First-principles data

## symmetric Σ7 (321)[-111] tilt grain boundary in NiAl (CsCl structure) decorated with Co on Ni sites, 1.09 solute atoms per nm²
r2SCAN results
shortest cobalt-aluminum distance: 2.39 Å
shortest cobalt-nickel distance: 2.79 Å
Bader-analysis charge state of the cobalt solute (negative = electrons gained): -2.11 e
additional expansion perpendicular to the boundary plane vs. the clean boundary: 0.01 Å

## cubic aluminum monophosphide, hydrogen at an interstitial site (H_i), charge -1, no free-carrier scattering, 1e20 defects/cm³
r²SCAN + T-matrix and Boltzmann transport results
remark: this method missed its lab check on dopants that give free carriers; the defect's scattering is probably a little low
lattice thermal conductivity at 300 K with defect scattering from force-constant changes only (defect mass neglected): 48.7 W m⁻¹ K⁻¹

## first intermediate in the aqueous cleavage of the Ti-O bond of TiF3-OSi(OH)3 (a cluster model of a silicate of Ti) by H2O2 (keeping its O-O bond), 3 further explicit waters, etchant at 1 mol/L, a path on which the metal first binds the new group; at this point: with the bond whole and a new group other than water on the metal
ωB97M-V/SMD//B3LYP-D4 results
Wiberg bond order (WBO) of the titanium–oxygen bond to the leaving group: 0.92
IAO partial charge of the central Ti: 1.61 e
IAO charge q(O) of the leaving atom: -0.88 e

## zirconium(IV) carbide (space group Fm-3m, No. 225), Na impurity, rich limits set by the pure elements or spontaneous vacancies, ignoring other compounds
r2SCAN results
remark: this method missed its lab check
Zr-rich equilibrium activation enthalpy of diffusion via V_Zr, with its most stable site as the zero of energy: 9.91 eV
Q (V_Zr mechanism, equilibrium, C-rich, from the most stable site): 8.77 eV

## beta-trisilicon tetranitride, silicon-silicon pair (Si_N–Si_N), charge +1, spin 1/2, on the N site with 3 Si at a mean 1.73 Å and the N site with 3 Si at a mean 1.73 Å, about C3 symmetry, nucleus: N with 3 Si at 1.71 to 1.72 Å, 3.14 Å from the atom with the most spin, mean of 3 alike
HSE06 results
remark: this charge is never the stable one
¹⁴N HFC principal value Aii (lowest in magnitude): -0.44 MHz
¹⁴N A-tensor eigenvalue of intermediate magnitude: -1.03 MHz
A(¹⁴N) principal value (largest in magnitude): -1.16 MHz
core-polarization contribution to the ¹⁴N isotropic hyperfine coupling constant: -0.02 MHz

## clean MgO(100) surface with an adsorbed Sb_5 cluster, lowest flat-lying form
r²SCAN+rVV10 results
remark: the flat form isn't level
minimum intra-cluster Sb-Sb bond length: 2.70 Å
d_min to surface O: 2.25 Å
qB(cluster): -0.24 e
net Hirshfeld spin moment of the cluster: 0.7 μ_B
adhesion energy relative to the free cluster frozen in its supported geometry (positive = bound): 1.58 eV

## reaction Hf(NH2)Cp2* → Hf(NH2)(Cp)* + (Cp)* on Hf/N-terminated HfN(100)
harmonic transition-state theory on RPBE//rev-vdW-DF2 results
log10(kf/s⁻¹) at 200 °C: 12.6
log10(kf/s⁻¹) at 300 °C: 12.7
log10(kf/s⁻¹) at 400 °C: 12.7
log10 of the backward rate constant in site⁻¹ s⁻¹ at 300 °C and unit coverages: 5.8

## indium gallium zinc oxide (space group P2/m, No. 10), aluminum-vacancy pair (Al_Ga–V_Ga), with its cations ordered, net spin 1 μB at charge -2 and 0 μB at charge -3, in a metastable form at charge -3
DD-r²SCAN results
remark: such values missed their lab check
ΔE_rel at q = -2, initial geometry q = -3: 1.19 eV
Huang-Rhys parameter for charge state -2, from the relaxed geometry of charge state -3: 46
energy of the effective phonon mode at charge -2, 1D configuration coordinate for the -2/-3 transition: 22 meV
ΔE_rel at q = -3, initial geometry q = -2: 1.46 eV
Huang-Rhys parameter for charge state -3, from the relaxed geometry of charge state -2: 56
energy of the effective phonon mode at charge -3, 1D configuration coordinate for the -2/-3 transition: 23 meV

## MgSiO3 in non-crystalline form, one He atom, at one cell's lowest site, centred 2.35 Å from the nearest atom of the undisturbed glass, closest contact He to Mg 2.35 Å
r²SCAN+rVV10 results
remark: not checked against measurements; a learned potential made the glass
solution energy (relative to the free gas, negative if bound): 0.03 eV
zero-point energy (ZPE) contribution to the energy of solution: 0.04 eV

## gallium monophosphide, zinc-zinc pair (Zn_Ga–Zn_Ga), charge -1, spin 1/2, about C2v symmetry, nucleus: Ga with 4 P at 2.36 to 2.38 Å, 5.91 Å from the atom with the most spin, mean of 2 alike
HSE06 results
remark: probably depends on the cell's size; rough, as it's sensitive to the k-mesh; the isotropic part lacks core polarization
isotropic hyperfine parameter a(⁶⁹Ga): -15.6 MHz
⁶⁹Ga anisotropic hyperfine parameter b (A∥ = a + 2b): 4.67 MHz

## one additional O atom incorporated in an amorphous Ti42Si8N50 matrix, mean over cells, without zero-point energy
r2SCAN results
remark: not checked against measurements; the glass itself settled at a site, which makes this unsure; a saddle's energy may be too low, if the glass itself settled; a most stable site has a host atom moved to another place, and a lower one may have been missed; for H in metallic glasses such barriers are mostly above the measured ones; a learned potential made the glass
Ea for diffusion: 3.18 eV

## carbon (space group Fd-3m, No. 227), substitutional mercury (Hg_C), charge -1, spin 1/2, about C3v symmetry
HSE06 results
combined contribution of all carbon atoms to the net spin magnetisation: 0.84 electrons
combined contribution of all mercury atoms to the net spin magnetisation: 0.16 electrons

## homogeneous gas reaction in which RuOF4 and Al(CH3)2Cl swap ligands to yield RuOClF3 and Al(CH3)2F
ωB97X-D3(BJ) results
new Ru–Cl bond length in the first product: 2.20 Å
Mayer's bond order for the new ruthenium-chlorine bond in the first-listed product: 1.06
Hirshfeld stockholder charge on the first product's ruthenium atom: 0.91 e
length of the newly formed Al–F bond in the second product: 1.67 Å
Mayer bond order of the new Al-F bond in the second product: 1.06
partial atomic charge of aluminum in the second product (Hirshfeld method): 0.65 e

## amorphous In-Ga-Zn oxide (In:Ga:Zn = 2:3:1), Zn atom (bonded to 4 O; to 5 O without the defect; 3.56 Å from the defect) at interstitial H (charge -1; as H on metal; nearest metals Zn at 1.6 Å, Ga at 1.7 Å, Ga at 3.2 Å, Ga at 3.5 Å and Zn at 3.6 Å)
r2SCAN results
remark: such values missed their lab check; a learned potential made the glass; usually not the lowest form at this charge
⁶⁷Zn NMR quadrupolar coupling parameter C_Q: 26.1 MHz
quadrupolar asymmetry: 0.56

## amorphous indium zinc oxide with an atomic In:Zn ratio of 2:1, O atom (bonded to 4 In; 3.00 Å from the defect) at an O vacancy with one H 3.7 Å away (charge -1; as H on metal; the missing O was bonded to 1 In and 2 Zn; the metals nearest to the vacant site are Zn at 1.7 Å, In at 1.8 Å, Zn at 1.8 Å, Zn at 3.0 Å and In at 3.4 Å)
r2SCAN results
remark: not checked against measurements; a learned potential made the glass; it may ionize in a larger cell; metals trap two of the electrons, and in HSE06 such forms are almost never as stable as charge +1; without the cell's charged background, about 0.2 eV higher per unit of positive charge; with the core hole its sign may differ
O 1s binding energy shift in the initial-state approximation, relative to the O mean in the pristine film: -0.08 eV
defect-induced initial-state shift in the O 1s binding energy of the same atom: -0.31 eV

## reaction Sc(MeCp)3(g) + Si2Cl6(g) → ScSi(s) + 1/2 MeCpH(g) + 5/2 cyclo[C(CH2)CHCHCHCH](g) + SiCl4(g) + 2 HCl(g), MeCpH: 1-methylcyclopentadiene
ωB97M(2) with measured sublimation enthalpies and rev-vdW-DF2's formation energy of the solid results
remark: the same calculation in ωB97M-V missed its lab check
ΔH_rxn(298 K): 6.22 eV

## Al(C2H5)3 on the Al/Co-terminated (110) surface of CoAl at an initial C2H5 coverage of 4.4 nm⁻², 0.91 nm² cell
r²SCAN+rVV10//rev-vdW-DF2 results
remark: the same calculation in rev-vdW-DF2 missed its lab check on clean surfaces; an adsorbed state may be short-lived; it may split as it lands; the slab's lower magnetic state isn't used
energy of adsorption (negative = exothermic): -0.72 eV

## the aqueous cleavage of the Si-C bond of Si(OH)2F-CH3 (a cluster model of a low-k organosilicate) by H3PO4, 3 further explicit waters, etchant at 1 mol/L, associative path
ωB97M-V/SMD//B3LYP-D4 results
remark: this method missed its lab check
gas-phase electronic contribution to ΔG‡ at 25 °C: 15.7 kJ mol⁻¹
continuum solvation contribution to the Gibbs energy of activation at 25 °C: 86.9 kJ mol⁻¹
ΔZPVE term in ΔG‡ (25 °C): 5.8 kJ mol⁻¹
thermal contribution to the activation enthalpy (excluding zero-point energy) at 25 °C: -6.9 kJ mol⁻¹
−TΔS contribution to ΔG‡ at 25 °C: 68.7 kJ mol⁻¹

## clean m-HfO2(-111), O atom (bonded to H and C, and to Hf of the surface; donating an H bond to O) of intact adsorbed CF3COOH, coverage 0.76 per nm²
r²SCAN ΔSCF on r²SCAN+rVV10 geometries results
remark: not checked against measurements; at best metastable, as a reacted form is lower; a bond of the surface opens
XPS chemical shift of O 1s vs. O bonded to H and C in the free CF3COOH molecule: -3.29 eV
initial-state term of the O 1s core-level binding-energy shift relative to O with H and C neighbours in gaseous CF3COOH: -1.05 eV
core-hole screening contribution to the O 1s binding-energy shift relative to O bonded to H and C in gaseous CF3COOH: -2.24 eV

## an O vacancy near the interface of amorphous Al2O3 on ZnO(11-20), 3.8 Å into the ZnO from interface 1, at a site bonded to 4 Zn
TASK results
remark: one site in one model; the same calculation in HSE06 missed its lab check
energy of the +2/0 transition level relative to the valence-band edge of ZnO: 0.63 eV

## Nb at an Zr site in a-Zr41Si11N48, mean over sites
PBEsol on r²SCAN geometries results
remark: not checked against measurements; a learned potential made the glass
substitution energy with bulk Nb and bulk Zr as reference states: 1.18 eV

## vanadium(III) nitride (space group P-6m2, No. 187), iron diffusing interstitially
r2SCAN results
net Bader charge of the Fe atom in the transition state: 0.31 e
Fe magnetic moment at the saddle point: 0.38 μ_B
saddle-point relaxation volume: 17.7 Å3
d_min(Fe-N) at the TS: 1.73 Å
d_min(Fe-V) at the TS: 1.75 Å

## N on O's site near the interface of amorphous Al2O3 on amorphous InGaZn4O7, 5.2 Å into the amorphous Al2O3 from interface 1, at a site bonded to 3 Al
HISS results
remark: one site in one model; the same calculation in HSE06 missed its lab check
(+1/-1) charge transition level above the VBM of amorphous InGaZn4O7: 2.64 eV

## amorphous In-Ga oxide (In:Ga = 2:1), O atom (neighbours In at 2.02 Å (which has 5 O), In at 2.05 Å (5 O), In at 2.19 Å (6 O); 2.14 Å from the defect) at an O vacancy (charge +2; the missing O was bonded to 4 In; nearest metals In at 2.3 Å, In at 2.3 Å, In at 2.5 Å, In at 2.7 Å and Ga at 3.8 Å)
HSE06 ΔSCF on r²SCAN geometries results
remark: not checked against measurements; a learned potential made the glass; without the cell's charged background, about 0.2 eV higher per unit of positive charge
XPS chemical shift ΔEb of the O 1s level relative to its mean in the defect-free film: -0.35 eV